| Compound | Space group | Case | Method | Remark | Result |
|---|---|---|---|---|---|
| MoVSe2Te2 | P3m1 | W substituting for Mo, 1 in 4 | MACE-MPA-0 (machine-learned potential) | doubtful: it includes the strain energy of another functional's geometry | substitution energy 0.49 eV |
| NbNiPt | Pmmn | - | r²SCAN | - | computed energy band gap 0.00 eV |